Calculated properties

When CsTiO6I (space group P312) (-3% biaxial strain in the (0001) plane, other dimensions held) is calculated with hybrid DFT (HSE06), the theoretical E_g is 4.04 eV.
When ordered SrMgSi0.5Ge0.5 (space group P4mm) is calculated with DFT (r2SCAN), the mean atomic volume is 26.0 Å3/atom.
When MgVI4 (space group R-3m) (+3.6% uniaxial strain along [11-20]) is calculated with r2SCAN+D3(BJ), the lowest ω_opt(Γ) (< 0 if imaginary) is 16.38 cm^-1.
When NbCuNi6 (space group Cmmm) (-2% biaxial strain in the (001) plane) is calculated with DFT (r2SCAN), the mean atomic volume is 11.2 Å3/atom.